Calculated properties

According to spin-polarised G₀W₀@HSE06, calcite-type nickel(II) carbonate has a separation between the conduction band edge and the lowest unoccupied d level in G₀W₀ starting from HSE06 of 0.00 eV. According to r²SCAN, Tl3Fe3V2O11 (space group P1) has a formation energy from the elements of -1.79 eV per atom. According to HSE06+D3, SO3I2Cl (space group No. 2) has a calculated lowest direct bandgap of 1.40 eV, a density ρ of 3.77 g/cc and a formation energy ΔE_cp relative to the most competing phases of 59 meV atom⁻¹. At the r²SCAN level, Ca6Co9Ni4Sb (space group I4/mcm) shows an atomic volume of 18.1 A^3/atom. According to r2SCAN+D3, Sb6O11 (space group No. 1) has a density ρ of 6.36 g/cc and a formation energy ΔE_cp relative to the most competing phases of 75 meV atom⁻¹. According to r2SCAN+rVV10, MnTh2S5 (space group C2/c) has a V_avg (vs. Li, lower cutoff 0.05 V) of 0.65 V, a capacity for lithium uptake on discharge to 0.05 V of 395 mAh/g and a volume expansion on discharge to 0.05 V vs. Li metal of 75 %. According to PBE, Gd2Hf3O9 (space group P1) has a maximum magnetic moment on an individual atom of 6.77 Bohr magnetons, a μ_0M_s of 0.00 T and an energy of the lowest non-ferromagnetic order relative to the ferromagnetic state of -3 meV per magnetic atom. According to r2SCANh, NaAlS2 (space group No. 119) has an atomic volume of 20.2 A^3/atom. At the r2SCAN+rVV10 level, Li2SnSe3 (space group P6322) shows a formation energy from the elements of -0.86 eV per atom. At the HSE06 level, Ba2Mn2SnAs4 (space group P-4m2) shows a calculated lowest direct bandgap of 0.84 eV. At the r²SCAN level, Sr2MnReO6 (space group No. 139) shows a density ρ of 6.97 g/cc, a formation energy ΔE_cp relative to the most competing phases of 10 meV atom⁻¹, an E_coh per atom of 5.63 eV per atom and a DOS at the Fermi level of 0.34 per eV per atom. At the PBEsol+DMFT at 600 K with a fixed double counting level, Ti2Fe2Ru2SnSb (space group No. 166) (double counting: fixed, kelvin: 600) shows a share of the density of states projected onto magnetic ions at the poorer gap edge in dynamical mean-field theory (0 if there is no gap or a wide band sets it) of 0.0 %. At the r²SCAN level, CeNiP (space group No. 194) shows a density ρ of 7.08 g/cc, a formation energy ΔE_cp relative to the most competing phases of 7 meV atom⁻¹, an E_coh per atom of 5.27 eV per atom and a DOS at the Fermi level of 0.74 per eV per atom. According to r²SCAN, SrZn2Ga2 (space group I4/mmm) has a formation energy from the elements of -0.42 eV per atom. At the r²SCAN level, Ca2ZnAs2 (space group Cmc21) shows an atomic volume of 23.7 A^3/atom. At the r²SCAN level, Mn4O(CN2)3 (space group No. 5) shows a total magnetic moment per atom of 0.00 μB/atom. According to PBEsol+DMFT at 600 K, paramagnetic, ZnRu2O4 (space group Fd-3m) (double counting: following, kelvin: 600) has a DMFT-calculated electronic gap of the paramagnet of 0.0 eV, a DFT+DMFT mass enhancement factor of 2.1, a Sommerfeld coefficient γ per formula unit from DMFT of 78.1 mJ/(mol K²), a largest long-lived local moment of the paramagnet along a single axis from dynamical mean-field theory of 0.7 Bohr magnetons and a largest DMFT instantaneous local moment m_inst along the spin quantisation axis of 1.39 Bohr magnetons. At the r2SCAN+U level, Rb7V2I5Br6 (space group No. 12) shows a maximum magnetic moment on an individual atom of 2.49 Bohr magnetons, a μ_0M_s of 0.00 T and an energy of the lowest non-ferromagnetic order relative to the ferromagnetic state of -152 meV per magnetic atom. At the r2SCAN+U level, RbFeOF2 (space group Ima2) shows a maximum magnetic moment on an individual atom of 3.78 Bohr magnetons, a μ_0M_s of 0.00 T and an energy of the lowest non-ferromagnetic order relative to the ferromagnetic state of -246.8 meV per magnetic atom. According to r²SCAN, Rb3K7S5 (space group C2) has a total magnetic moment per atom of 0.00 μB/atom. At the r2SCAN+rVV10 level, Li2AuSb (space group F-43m) shows a shear modulus of 26 GPa and a Young modulus of 70 GPa. At the r²SCAN level, FeGe (space group I-4m2) (no spin) shows a density ρ of 7.72 g/cc, an E_coh per atom of 3.39 eV per atom and a DOS at the Fermi level of 2.241 per eV per atom. According to r2SCAN+rVV10, BaFe2AsTe2 (space group No. 63) has a density ρ of 5.79 g/cc, a formation energy ΔE_cp relative to the most competing phases of 55 meV atom⁻¹ and an E_coh per atom of 4.09 eV per atom. According to PBE, NdMg7 (space group No. 225) has an atomic volume of 25.6 A^3/atom. According to a fit to the RPA's screening (on r2SCAN's bands), chalcopyrite LiGaTe2 (space group I-42d) has an inverse screening length of 1.11 Å⁻¹. According to PBE, molybdenum dinitride (space group No. 194) has an atomic volume of 9.6 A^3/atom. According to r²SCAN, BaAgTiRuO6 (space group No. 25) has a density ρ of 6.72 g/cc, a formation energy ΔE_cp relative to the most competing phases of 83 meV atom⁻¹ and an E_coh per atom of 5.34 eV per atom. According to r2SCAN+rVV10, Zr2Ti3CuSb3 (space group No. 193) has a formation energy from the elements of -0.59 eV per atom. At the r²SCAN level, AgCr2Te3I (space group No. 166) shows a formation energy from the elements of -0.38 eV per atom. According to r²SCAN, V5Te4 (space group No. 12) (spin polarisation off) has a density ρ of 6.78 g/cc, an E_coh per atom of 4.00 eV per atom and a DOS at the Fermi level of 0.966 per eV per atom. According to r²SCAN, MgZrAs2 (space group No. 166) has a formation energy from the elements of -0.98 eV per atom. At the PBE level, Co3Al3Si4 (space group No. 229) shows an atomic volume of 13.3 A^3/atom.